Simulation summary

Ga2S3 (space group Cm) / r2SCAN+rVV10 / average QTAIM charge of Ga: 1.30 e / average QTAIM charge of S: -0.87 e
Zr2TiSe4 (space group C2/m) / r2SCAN / average QTAIM charge of Zr: 1.74 e / average QTAIM charge of Ti: 1.42 e / average QTAIM charge of Se: -1.22 e
Al2Ga5Sc5 (space group C2/m) / r2SCAN / average QTAIM charge of Sc: 1.39 e / average QTAIM charge of Ga: -1.59 e / average QTAIM charge of Al: 0.51 e
Pd4VTa (space group Pmmm) / r2SCAN / average QTAIM charge of Ta: 1.33 e / average QTAIM charge of V: 1.14 e / average QTAIM charge of Pd: -0.62 e
Ru3MnNb2 (space group P6_3/mmc) / r2SCAN / average QTAIM charge of Nb: 1.09 e / average QTAIM charge of Mn: 0.38 e / average QTAIM charge of Ru: -0.85 e
Ca3PdIn3Si2 (space group P-62m) / r2SCAN / average QTAIM charge of Ca: 1.36 e / average QTAIM charge of Pd: -1.19 e / average QTAIM charge of In: -0.03 e / average QTAIM charge of Si: -1.40 e
Ba2Pd3AgGe4 (space group P-4m2) / r2SCAN / average QTAIM charge of Ba: 1.27 e / average QTAIM charge of Pd: -0.64 e / average QTAIM charge of Ag: -0.27 e / average QTAIM charge of Ge: -0.09 e
Fe2NbY (space group P4/mmm) / r2SCAN / average QTAIM charge of Y: 1.38 e / average QTAIM charge of Nb: 0.68 e / average QTAIM charge of Fe: -1.03 e
SrMg4Pt (space group Pmma) / r2SCAN / average QTAIM charge of Sr: 1.24 e / average QTAIM charge of Mg: 0.80 e / average QTAIM charge of Pt: -4.44 e
NH4SnSO4F (space group P2_1/c) / r2SCAN+rVV10 / average QTAIM charge of N: -1.18 e / average QTAIM charge of H: 0.51 e / average QTAIM charge of Sn: 1.54 e / average QTAIM charge of S: 4.05 e / average QTAIM charge of O: -1.42 e / average QTAIM charge of F: -0.78 e
Ti2V2Mo5 (space group P1) / r2SCAN / average QTAIM charge of Ti: 1.10 e / average QTAIM charge of V: 0.48 e / average QTAIM charge of Mo: -0.63 e
TiAl2Ca3O8 (space group P2_1) / r2SCAN / average QTAIM charge of Ca: 1.59 e / average QTAIM charge of Al: 2.57 e / average QTAIM charge of Ti: 2.31 e / average QTAIM charge of O: -1.53 e
BaCa2ZnS4 (space group Cmcm) / r2SCAN / average QTAIM charge of Ba: 1.51 e / average QTAIM charge of Ca: 1.52 e / average QTAIM charge of Zn: 0.89 e / average QTAIM charge of S: -1.36 e
ScBe2CsF8 (space group R-3) / r2SCAN / average QTAIM charge of Cs: 0.95 e / average QTAIM charge of Be: 1.78 e / average QTAIM charge of Sc: 2.29 e / average QTAIM charge of F: -0.85 e
C17H16INO2 (space group P21) / r2SCAN+rVV10 / average QTAIM charge of C: 0.14 e / average QTAIM charge of H: 0.08 e / average QTAIM charge of O: -1.20 e / average QTAIM charge of N: -1.33 e / average QTAIM charge of I: 0.09 e
Co4Zr4Ge7 (space group I4/mmm) / r2SCAN / average QTAIM charge of Zr: 1.41 e / average QTAIM charge of Co: -0.26 e / average QTAIM charge of Ge: -0.66 e
Al3Au2Ca3 (space group Pnma) / r2SCAN / average QTAIM charge of Ca: 1.36 e / average QTAIM charge of Au: -2.79 e / average QTAIM charge of Al: 0.49 e
Pt3Ba8S (space group R-3m) / r2SCAN+rVV10 / average QTAIM charge of Ba: 0.89 e / average QTAIM charge of Pt: -1.80 e / average QTAIM charge of S: -1.50 e
PdMg2Si (space group R3m) / r2SCAN / average QTAIM charge of Mg: 1.53 e / average QTAIM charge of Pd: -1.94 e / average QTAIM charge of Si: -1.13 e
ScYCS (space group P6_3mc) / r2SCAN / average QTAIM charge of Y: 1.85 e / average QTAIM charge of Sc: 1.79 e / average QTAIM charge of C: -2.22 e / average QTAIM charge of S: -1.42 e
C10H13N2O7Re (space group P-1) / r2SCAN+rVV10 / average QTAIM charge of N: -1.17 e / average QTAIM charge of H: 0.22 e / average QTAIM charge of Re: 1.59 e / average QTAIM charge of C: 0.66 e / average QTAIM charge of O: -1.24 e
InBa2SbSe5 (space group Cmc2_1) / r2SCAN+rVV10 / average QTAIM charge of Ba: 1.46 e / average QTAIM charge of In: 1.10 e / average QTAIM charge of Sb: 1.03 e / average QTAIM charge of Se: -1.01 e
GaCdCl5 (space group C2/c) / r2SCAN+rVV10 / average QTAIM charge of Cd: 1.25 e / average QTAIM charge of Ga: 1.66 e / average QTAIM charge of Cl: -0.58 e
Sn6Mg5Ca (space group C2/m) / r2SCAN / average QTAIM charge of Ca: 1.33 e / average QTAIM charge of Mg: 1.49 e / average QTAIM charge of Sn: -1.46 e